First-principles data

gaseous W2F8S2, the dimer of WSF4, from the crystal with space group Pca21, 8 formula units per primitive cell by rev-vdW-DF2 -> magnitude of the molecular dipole 0.00 D, lowest harmonic wavenumber 56 cm-1
In-Zn-O in the amorphous phase (In:Zn at. ratio 2:1), Zn atom (neighbours O at 1.93, 2.02 and 2.03 Å; H at 1.63 Å; nearest metal Zn at 2.88 Å; 1.63 Å from the defect) at interstitial H (charge -1; as H on metal; nearest metals Zn at 1.6 Å, In at 2.1 Å, In at 3.1 Å, In at 3.6 Å and Zn at 3.6 Å) by HSE06 on r2SCAN geometries (remark: such values missed their lab check; a learned potential made the glass; usually not the lowest form at this charge) -> ⁶⁷Zn quadrupolar coupling constant C_Q 20.6 MHz, EFG asymmetry parameter η 0.50
gadolinium- and cerium-doped Pca2_1 Hf0.5Zr0.5O2 with the two dopants on 6.25% and 3.12% of the cation sites respectively and 1.56% of the O sites vacant for charge compensation, stress-free, one quasi-random Zr15Hf14Gd2CeO63 cell, single domain, axis 1 the long one and 3 along the polarization as counted from fluorite by r²SCAN (remark: not checked against measurements) -> second-order elastic constant C11 344 GPa, second-order elastic constant C22 378 GPa, second-order elastic constant C33 377 GPa, second-order elastic constant C23 126 GPa, second-order elastic constant C13 110 GPa, second-order elastic constant C12 136 GPa
the gas-phase ion-pair formation e⁻ + Ru(OMe)3 → Ru(OMe)2⁻ + OCH3⁺ (rearranged) + e⁻ by r2SCAN-D4//ωB97X-D3(BJ) (remark: not checked against measurements) -> thermochemical threshold at 0 K 8.98 eV
amorphous Hf2Si2O5N2, reaction Hf-O + H2O → Hf-OH + H-O of one molecule with one Hf-O bond, at one 2.02 Å bond picked for a low transition state, with the attacked Hf bonded to 3 O and 2 N, and the leaving O to 3 Hf at angles of 122° and 133° to the bond by transition-state theory on r2SCAN+rVV10 (remark: not checked against measurements; a learned potential made the glass; other bonds change too; the search is unsure in glasses with a metal; the attacked bond doesn't fully break; no tunnelling or back reaction) -> log10 of the reaction rate constant k in s⁻¹ at 400 °C, starting from the molecular precursor state beside the bond 7.4, log10 of the rate in s⁻¹, normalized per bond, at the equilibrium gas loading for 1 bar and 400 °C 7.4, log10 of the reaction rate constant k in s⁻¹ at 900 °C, starting from the molecular precursor state beside the bond 9.9, log10 of the rate in s⁻¹, normalized per bond, at the equilibrium gas loading for 1 bar and 900 °C 9.2
low quartz (SiO2), N–B defect pair (N_{O}–B_{Si}), charge +1, spin 1/2, about C1 symmetry, nucleus: O with 1 B at 1.33 Å and 1 Si at 1.64 Å, 2.44 Å from the atom with the most spin by DD-PBE0 on HSE06 geometries -> Fermi contact hyperfine coupling a_iso of ¹⁷O -4.91 MHz, A_dip(¹⁷O) (A∥ = A_iso + 2A_dip) -3.85 MHz, ¹⁷O quadrupole coupling constant -5.84 MHz, spin density integrated over the atom's Voronoi cell 0.019 electrons
cubic NiAl in No. 221, large monolayer island on the Al-ended (100) surface, unreconstructed, Wulff shape at 0 K from the step along [010] and the step along [011] by GGA-PBEsol (remark: the same calculation in r2SCAN+rVV10 missed its lab check; not converged with the slab's thickness or the k-mesh; sensitive to numerical error, as the lowest step costs so little) -> maximum-to-minimum width ratio of the island 1.41, fraction of the island perimeter made up of steps along [010] 100 %, fraction of the island perimeter made up of steps along [011] 0.0 %
orthorhombic Sc3P2 in No. 62, r2SCAN structure, axes b < a < c by r2SCAN + Boltzmann transport with a constant mean free path (remark: this method missed its lab check; the mean Hall coefficient's sign depends on the scattering that is assumed; so anisotropic that a polycrystal's value can lie far from the mean) -> weak-field ordinary Hall coefficient at 295 K with the magnetic field along the a axis -2.42 ×10⁻¹⁰ m³/C, ordinary Hall effect (OHE) coefficient in a weak b-axis magnetic field at 295 K (negative for electrons) -5.58 ×10⁻¹⁰ m³/C, low-field ordinary Hall coefficient R_H at 295 K for B ∥ c -3.16 ×10⁻¹⁰ m³/C, low-field ordinary Hall constant at 295 K, averaged over field directions (positive if hole-like) -3.72 ×10⁻¹⁰ m³/C
the gas-phase dissociative electron attachment e⁻ + ScH3 → ScH2⁻ + H by CCSD(T)//ωB97X-D3(BJ) (remark: not checked against measurements) -> thermochemical threshold at 0 K 2.26 eV
amorphous WO3 with 4.1 OH/nm² (model of the native oxide on W), reaction Hf(MeCp)2Me(OMe) → Hf(MeCp)2(OMe)* + Me* (Hf(MeCp)2Me(OMe) = methoxo(methyl)bis(methylcyclopentadienyl)hafnium), 1.46 nm² cell by rev-vdW-DF2//r2SCAN+rVV10 (remark: r2SCAN+rVV10 missed its lab check on barriers; a lower path may exist; one patch of a glass that a learned potential made) -> energy barrier with respect to the adsorbed state 1.28 eV, transition-state energy relative to the separated reactants 0.11 eV
orthorhombic Lu2Ir3Si5 in No. 72, r2SCAN structure, axes c < a < b by GGA-PBEsol -> ρ₀λ product along a (constant mean free path approximation) 34.0 ×10⁻¹⁶ Ω m², resistivity–mean free path product for transport along b, constant-λ approximation 30.6 ×10⁻¹⁶ Ω m², ρ₀λ product along c (constant mean free path approximation) 23.1 ×10⁻¹⁶ Ω m², resistivity times electron mean free path (same λ for all states, from the directional mean of the conductivity) 28.5 ×10⁻¹⁶ Ω m²
CH3NC(CH3)NCH2* → CH3NC(CH3)NCH* + H* on Ni(111) by RPBE//rev-vdW-DF2 -> intrinsic activation energy of the surface step, from the adsorbed reactant 0.68 eV, saddle-point energy with respect to the gaseous reactant -0.34 eV
orthorhombic AuGa in No. 62, r2SCAN structure, axes b < a < c by GGA-PBEsol -> Sharvin conductance per unit area through the (111) plane 0.573 ×10¹⁵ S/m²
α-Fe, substitutional Si by GGA-PBEsol (remark: the same calculation in RPBE missed its lab check) -> diagonal component of the isotropic elastic dipole tensor, P_11 = P_22 = P_33 (positive for lattice expansion) -0.5 eV
one excess Sn atom in methyl-terminated silicate glass (SiCOH) having 2 methyl groups per 3 Si atoms, charge 0, mean over cells' lowest sites by r²SCAN (remark: this method missed its lab check; the glass is a bond-switching model) -> shortest Sn–X distance (X = any atom) 1.76 Å
one Cu atom filling a monovacancy 1.2 Å beneath the Rh(110) surface by rev-vdW-DF2 (remark: this method missed its lab check on pure metals) -> substitution energy of Cu for Rh relative to bulk Cu and bulk Rh 0.21 eV, segregation energy E_seg with respect to the same type of site at a depth of 5.2 Å (negative if this site is favoured) -0.10 eV
tetragonal (P42/nmc) phase of ZrO2 doped with Y on 6.25% of cation sites, with 1.56% of the O sites vacant for charge compensation, clamped to the polar phase's (001) plane at -1% biaxial strain, in its own lowest orientation, one quasi-random Zr30Y2O63 cell by GGA-PBEsol (remark: not checked against measurements) -> smallest pseudocubic lattice constant 5.015 Å, middle pseudocubic lattice parameter 5.101 Å, long-axis lattice parameter of the pseudocubic cell 5.213 Å
bond cleavage in CH3CH(CH3)OH* yielding CH3C(CH3)OH* and H* on the (0001) facet of Ru after preadsorption of 1.9 C5H4Et per nm², 1.59 nm² cell by rev-vdW-DF2 (remark: this method missed its lab check on clean surfaces' barriers; the clean surface's cell may differ in width) -> change in apparent activation energy relative to the clean surface, both measured from the gas phase 0.36 eV
Ge(100)-(2×1) with the dangling bond of each dimer atom saturated by H, band of the umbrella of CH3 bonded to N (6 modes per cell) at the reacting site after the step Ge-H* + Hf(NMe2)4 → Ge-Hf(NMe2)3* + HNMe2, 1.3 nm² cell by r2SCAN+rVV10 (remark: the product may have lower forms) -> harmonic wave number of the lowest-energy mode in the band 1423 cm-1, maximum harmonic wavenumber among the band's modes 1456 cm-1, vibrational wavenumber (harmonic, probing field normal to the surface) 1453 cm-1, ν̃_harm for in-plane polarised light 1443 cm-1
orthorhombic V2IrB2 in No. 58, r2SCAN structure, axes c < a < b by r²SCAN -> Sharvin conductance per unit area through the (001) plane 0.671 ×10¹⁵ S/m², Sharvin conductance per unit area through the (100) plane 0.436 ×10¹⁵ S/m², Sharvin conductance per unit area through the (010) plane 0.528 ×10¹⁵ S/m², Sharvin conductance per unit area through the (110) plane 0.458 ×10¹⁵ S/m², Sharvin conductance per unit area through the (101) plane 0.639 ×10¹⁵ S/m², Sharvin conductance per unit area through the (011) plane 0.663 ×10¹⁵ S/m²
polar orthorhombic (Pca21) ZrO2 with Ce on 9.38% of the cation sites, stress-free, one quasi-random Zr29Ce3O64 cell, uniform polarization reversal through the tetragonal structure by r²SCAN (remark: not checked against measurements) -> switching barrier E_b 26.7 meV per formula unit, ΔE(reversed − initial), same dopant site occupancy 2.8 meV per formula unit, switched charge density along c divided by two (P_s) 47.2 μC/cm2
second transition state (TS2) in the mechanism by which H2SO4 cleaves the Si–O bond of SiF3-OSiH3 (a cluster representing SiO2) in water, 3 further explicit waters, etchant at 1 mol/L, its parts already together, associative path; at this point: H transfer by B3LYP-D4/C-PCM -> Si–O distance to the leaving group 1.814 Å, magnitude of the imaginary wavenumber 225 cm-1
trigonal MoNiP8 in No. 163, r2SCAN structure by GGA-PBEsol -> ρ₀λ product along a (constant mean free path approximation) 66.3 ×10⁻¹⁶ Ω m², ρ₀λ product along c (constant mean free path approximation) 56.0 ×10⁻¹⁶ Ω m², resistivity times electron mean free path (same λ for all states, from the directional mean of the conductivity) 62.5 ×10⁻¹⁶ Ω m²
gas-phase bond fission of TiClBr2 yielding TiClBr + Br by r2SCAN-D4//ωB97X-D3(BJ) (remark: not checked against measurements) -> bond dissociation energy at 0 K 4.03 eV